Calculations on the neutral Hf vacancy (V<sub>Hf</sub>) (site 4 of 4) in ordered Hf<sub>1.5</sub>Ti<sub>0.5</sub>CN [C2/m, monoclinic] (supercell size: 48 atoms) with N12 yield a D(E) averaged from about 0.4 eV below to about 0.4 eV above E<sub>F</sub> of 0.270 states/eV per atom.

With HSE06 hybrid DFT, we obtain for the neutral As vacancy (V<sub>As</sub>) (site 6 of 8) in ordered In<sub>0.75</sub>Al<sub>0.25</sub>As [R3m, rhombohedral] (supercell size: 48 atoms) (remark: doubtful: the moment doesn't fit the electron count, so bands are partly filled on this k-mesh) a calculated largest eigenvalue gap in the neighborhood of the Fermi level of 0.391 eV, a calculated E<sub>gap</sub> (HOMO-LUMO) of 0.000 eV, a net magnetic moment of the simulation cell (spin only) of 0.501 Bohr magnetons and a maximum spin magnetic moment on a single atom of 0.086 Bohr magnetons.

Calculations on the neutral Sr vacancy (V<sub>Sr</sub>) in SrHf<sub>2</sub>N<sub>3</sub> [Immm, orthorhombic] (supercell size: 30 atoms) with r2SCAN meta-GGA yield a D(E) averaged from about 0.4 eV below to about 0.4 eV above E<sub>F</sub> of 0.221 states/eV per atom.

With DFT (PBEsol), we obtain for an As substitutional on Sb (As<sub>Sb</sub>) in Ni<sub>2</sub>Sn<sub>2</sub>Sb [P-1, triclinic] (1/6 substitution) a ΔE<sub>sub</sub> of -0.06 eV.

With SevenNet-0 (machine-learned potential), we obtain for Sc<sub>3</sub>Pd<sub>2</sub>Ni [P-3m1, trigonal] an isotropic shear modulus μ (Hill approximation) of 14.19 GPa, an E<sub>Hill</sub> of 40.88 GPa, a C11 of 139.1 GPa, a C12 of 106.2 GPa, a C13 of 98.91 GPa and a C33 of 149.6 GPa.

With r2SCAN meta-GGA, we obtain for the neutral Cl vacancy (V<sub>Cl</sub>) in antarcticite (CaH<sub>12</sub>O<sub>6</sub>Cl<sub>2</sub>) (supercell size: 42 atoms) a net magnetic moment of the simulation cell (spin only) of 1 Bohr magnetons and a maximum spin magnetic moment on a single atom of 0.017 Bohr magnetons.

With DFT (PBEsol), we obtain for a neutral Sb-on-In antisite (Sb<sub>In</sub>) in In<sub>2</sub>GaAl<sub>3</sub>Sb<sub>6</sub> [P-4m2, tetragonal] (pure-element reservoirs, 24-atom supercell) a formation energy E<sub>f</sub> of 1.48 eV.

With r2SCAN meta-GGA, we obtain for Ba<sub>2</sub>AuIn<sub>3</sub>Al<sub>4</sub> [P-4m2, tetragonal] a cell parameter a of 4.721 Å and a c-axis lattice parameter of 11.48 Å.

Calculations on the (11-20) surface of La2Cu2GeSn [P-6m2] (8.8 Å film) with DFT-LDA yield a work function of 3.78 eV.

Calculations on RhCo<sub>3</sub> [P6<sub>3</sub>/mmc, hexagonal] with DFT (PBEsol) yield a D(E) averaged from about 0.2 eV below to about 0.2 eV above E<sub>F</sub> of 1.139 states/eV per atom, a spin polarization near the Fermi level of -14.40 %, an isotropic shear modulus μ (Hill approximation) of 105.5 GPa, an E<sub>Hill</sub> of 273.6 GPa, a C11 of 352.2 GPa and a C12 of 175.9 GPa.

With HSE06 hybrid DFT, we obtain for CoTeBr [R3m, rhombohedral] a calculated band-gap energy of 1.49 eV.

With HSE06 hybrid DFT, we obtain for Mn<sub>2</sub>AlSi [I4/mmm, tetragonal] a net magnetic moment μ of 1.55 μB per atom.

With MS-PBEl, we obtain for Sr<sub>3</sub>Zn<sub>6</sub>Ga<sub>3</sub>PbGe<sub>2</sub> [Fmm2, orthorhombic] a D(E) averaged from about 0.4 eV below to about 0.4 eV above E<sub>F</sub> of 0.258 states/eV per atom.

Calculations on a Ti substitutional on Ga (Ti<sub>Ga</sub>) in AgCd<sub>2</sub>GaS<sub>4</sub> [Pmn2<sub>1</sub>, orthorhombic] (1/4 substitution) with N12 yield a net magnetic moment of the simulation cell (spin only) of 0.928 Bohr magnetons and a maximum spin magnetic moment on a single atom of 0.740 Bohr magnetons.

Calculations on the neutral As vacancy (V<sub>As</sub>) (site 3 of 3) in La<sub>2</sub>Pd<sub>3</sub>AuAs<sub>4</sub> [P-4m2, tetragonal] (supercell size: 30 atoms) with r2SCAN meta-GGA yield a D(E) averaged from about 0.4 eV below to about 0.4 eV above E<sub>F</sub> of 0.381 states/eV per atom.

With HSE06 hybrid DFT, we obtain for a neutral C interstitial in Pd7Au6Sn3 [P4/mmm] (32-atom cell, from the pure elements) (remark: doubtful: it includes the strain energy of another functional's geometry) a formation energy E<sub>f</sub> of 4.63 eV.

With HSE06 hybrid DFT, we obtain for Mg<sub>2</sub>YPd [Cmcm, orthorhombic] (remark: doubtful: it includes the strain energy of another functional's geometry) an E<sub>f</sub> of -0.61 eV/atom.

Calculations on the (100) surface plane of Hf<sub>4</sub>Fe [I4/m, tetragonal] (3.8 Å thick) with DFT (PBEsol) yield a net magnetic moment μ of 0.00 μB per atom.

Calculations on a (100) film of Sr2Pd2Ga (about 10 Å thick (on the ordered crystal's own axes), with Ca for the outermost Sr) with HSE06 hybrid DFT yield a work function of 3.16 eV.

With DFT-LDA, we obtain for Fe2Se3 [R-3c] (remark: doubtful: it includes the strain energy of another functional's geometry) an E<sub>f</sub> of -0.37 eV/atom.

Calculations on the (001) surface plane of PtCu [I4<sub>1</sub>/amd, tetragonal] (20.9 Å thick) with r2SCAN meta-GGA yield a calculated band-gap energy of 0.00 eV.

Calculations on NdPtIn [P-62m, hexagonal] with v2-sregTM yield a calculated band-gap energy of 0.00 eV.

Calculations on NbVMo2B4 [Amm2] with HSE06 hybrid DFT yield a D(E) averaged from about 0.4 eV below to about 0.4 eV above E<sub>F</sub> of 0.332 states/eV per atom.

Calculations on Sr<sub>4</sub>SnS<sub>5</sub> [I4/m, tetragonal] with SCAN yield a median of the energy distribution of optical transitions of 4.966 eV.

Calculations on BaLa<sub>3</sub>Ag<sub>4</sub> [P4/mmm, tetragonal] with r2SCAN meta-GGA yield a D(E) averaged from about 0.4 eV below to about 0.4 eV above E<sub>F</sub> of 0.890 states/eV per atom.

With r2SCAN meta-GGA, we obtain for a neutral Si vacancy in ScHf5Si4 [P4/m] (40-atom cell, from the pure elements) a formation energy E<sub>f</sub> of 3.49 eV.

With HSE06 hybrid DFT, we obtain for Si substituting for Ge in Sr3GeO [Pnma] (1 in 8) a calculated largest eigenvalue gap in the neighborhood of the Fermi level of 0.734 eV and a calculated E<sub>gap</sub> (HOMO-LUMO) of 0.734 eV.

Calculations on a Cd substitutional on Ag (Cd<sub>Ag</sub>) in IrAgCu<sub>6</sub> [P4/mmm, tetragonal] (1/4 substitution) with r2SCAN meta-GGA yield a cell parameter a of 3.711 Å, a c-axis lattice parameter of 7.352 Å, a mean dopant-site bond length (CN = 12) of 2.654 Å and a change in cell volume per atom of 0.537 %.

Calculations on Ge substituting for Si in Co2AlSi2 [P-3m1] (1 in 18) with r2SCAN+rVV10 yield a D(E) averaged from about 0.4 eV below to about 0.4 eV above E<sub>F</sub> of 0.322 states/eV per atom.

With r2SCAN meta-GGA, we obtain for Mn<sub>3</sub>Cr<sub>3</sub>Fe<sub>5</sub>Si<sub>5</sub> [R3m, rhombohedral] (remark: doubtful) a Poisson's ratio (Voigt–Reuss–Hill average) of 0.218, a longitudinal sound speed in the polycrystalline material of 6.575 km/s, a transverse wave speed c<sub>T</sub> in a polycrystalline solid of 3.946 km/s and a Debye temperature from elastic wave velocities of 577.3 K.

With r2SCAN+D3(BJ), we obtain for an Ag substitutional on Cd (Ag<sub>Cd</sub>) (site 3 of 5) in Cd<sub>5</sub>ZnS<sub>5</sub>Te [P3m1, trigonal] (1/20 substitution) (remark: doubtful: the moment doesn't fit the electron count, so bands are partly filled on this k-mesh) a net magnetic moment of the simulation cell (spin only) of 0.552 Bohr magnetons and a maximum spin magnetic moment on a single atom of 0.057 Bohr magnetons.

Calculations on the neutral K vacancy (V<sub>K</sub>) in K<sub>2</sub>Na<sub>3</sub>AuO<sub>4</sub> [C2/m, monoclinic] (supercell size: 30 atoms) with r2SCAN meta-GGA yield a mean radial displacement of the defect's first coordination shell (positive outward) of 0.113 Å and a largest host-atom relaxation distance of 0.275 Å.